First-principles data

Formula & Space group & Theory & Theoretical minimum vertical band gap [eV] & experiment \\
\hline
BaSrZr$_2$O$_6$ & P4/mmm, tetragonal & optB88-vdW & 3.312 & - \\
WO3 & Pbca & LDA & 1.198 & WO3 (P21/c): smallest direct gap 3.5 eV (direct optical gap, photoelectrochemical) \\